r2SCAN+rVV10 gives Ca2PbO3 in P21/m a bulk modulus of 72 GPa.
rev-vdW-DF2 gives Ge2AsNCl2 in Pc, No. 7 an average volume per atom of 24 Å³/atom.
DFT-r2SCAN predicts that Th2Pt3Si in P4/nmm, No. 129 (without spin polarization) has a density of 14.22 g cm⁻³, a cohesive energy of the solid of 6.69 eV atom⁻¹ and a D(EF) of 0.799 per eV per atom.
r2SCAN+rVV10 gives Rb2Ag2SnTe4 in P2/c a formation energy from the elements of -0.6 eV atom⁻¹.
DFT-PBE predicts that MnPdAs in P-62m has a maximum local magnetic moment of 3.70 μB, a μ0M of 0.00 T, an abs(P(EF)) of 0.0 % and a min(E_non-FM) − EFM of -6 meV per magnetic atom.
DFT-r2SCAN gives NdMnCoSiC in C2/m, No. 12 an average volume per atom of 15 Å³/atom.
r2SCAN+U predicts that Ac2NiMnO6 in I4/m, No. 87 has a μ0M of 0.48 T.
DFT-r2SCAN predicts that CsBrF in I4/mmm, No. 139 has a formation energy from the elements of -2.0 eV atom⁻¹.
DFT-PBE predicts that Cu2Sb in P4/nmm, No. 129 has a net magnetic moment μ of 0.0 μB per atom.
DFT-r2SCAN gives Ni2Al in I4/mmm, No. 139 a formation energy from the elements of -0.4 eV atom⁻¹.
HSEsol gives RbNa2Au3Bi2 in R-3m a formation energy from the elements of -0.3 eV atom⁻¹.
r2SCAN+D4 predicts that S2N2 in P2_1/c, No. 14 has a density of 2.30 g cm⁻³ and a formation energy ΔEcp relative to the most competing phases of 717 meV/atom. Experimentally, it has a density of 2.24 g/cm³ (monoclinic, 291 K).